Calculations on a Pb substitutional on In (Pb_In) in TiCu9In2 (space group R-3m, no. 166) (1-in-8 replacement) with HSE06 yield a density of electronic states g(E) within roughly 0.4 eV on either side of the Fermi level of 0.381 states/eV per atom. With WC, we obtain for N substituting for O (site 2 of 2) in LiRuO3 (space group C2/m) (16.7% N) a density of electronic states g(E) within roughly 0.4 eV on either side of the Fermi level of 0.471 states/eV per atom.